Calculated properties

[rev-vdW-DF2] the reaction Si2H6* → SiH3SiH2* + H* on Si-terminated NbSi2(10-12) precovered with 16.3 F per nm², 1.53 nm² cell (remark: the layer has a lower arrangement that the search missed; the surface itself rearranges; the layer rearranges into a higher form than its reference, and a lower one may exist; may include a further rebuilding of the surface): silicon-hydrogen distance in the activated complex (bond being broken) = 1.79 Å, magnitude of the TS imaginary frequency with the slab atoms held fixed = 482 1/cm, net adsorbate charge at the transition state from Bader analysis = 0.02 e, ZPE correction to the forward barrier = -0.07 eV